When the (110) surface of Nb3Au (P4/mmm) (9.5 Å film) is calculated with HSE (remark: doubtful: it includes the strain energy of another functional's geometry), the specific surface energy is 2.05 J m-2.